Simulation summary

Calculations on the 48 In atoms in amorphous indium gallium oxide with an atomic In:Ga ratio of 2:1 (melt-quench model no. 7, without defects) with r2SCAN (remark: not checked against measurements; a learned potential made the glass) yield an initial-state contribution to the indium 1s binding-energy shift, averaged over the 13 atoms bonded to 5 O and referenced to the average of all indium atoms of 0.01 eV and an initial-state contribution to the indium 1s binding-energy shift, averaged over the 32 atoms bonded to 6 O and referenced to the average of all indium atoms of -0.01 eV.